{"formula": "gas-phase reaction Ge(OiPr)2 → Ge(OiPr) + OiPr", "xc": "PBE0-D3(BJ)", "r(Ge-O), leaving ligand, reactant geometry [Å]": 1.793, "summed Wiberg-Mayer bond order to the departing ligand": 0.90, "relaxed force constant of the breaking bond [N/m]": 332, "Bader fragment charge of the leaving ligand before dissociation [e]": -0.64, "electronic dissociation energy with fragments kept at their geometries in the reactant [kJ/mol]": 392}
{"formula": "gas-phase reaction GeMe3(OPh) → GeMe3 + OPh", "xc": "PBE0-D3(BJ)", "r(Ge-O), leaving ligand, reactant geometry [Å]": 1.813, "summed Wiberg-Mayer bond order to the departing ligand": 0.70, "relaxed force constant of the breaking bond [N/m]": 308, "Bader fragment charge of the leaving ligand before dissociation [e]": -0.70, "electronic dissociation energy with fragments kept at their geometries in the reactant [kJ/mol]": 356}